Simulation summary

With PBEsol (partly with r2SCAN force constants) + T-matrix and Boltzmann transport, we obtain for Ti on the C site (TiC) in 3C-SiC (F-43m, No. 216) (charge state +2, off-site Ti (interstitial–vacancy-like), free-carrier scattering neglected, defect concentration 1×10²⁰ cm⁻³) (remark: the same calculation in r2SCAN missed its lab check on dopants that give free carriers; the defect's scattering is probably a little low; from a small supercell, whose images affect the defect strongly) an average phonon-defect scattering rate at 2 THz of 0.71 ns⁻¹, an average phonon-defect scattering rate at 3 THz of 5.0 ns⁻¹, an average phonon-defect scattering rate at 4 THz of 30 ns⁻¹, an average phonon-defect scattering rate at 6 THz of 270 ns⁻¹, an average phonon-defect scattering rate at 8 THz of 220 ns⁻¹ and an average phonon-defect scattering rate at 12 THz of 230 ns⁻¹.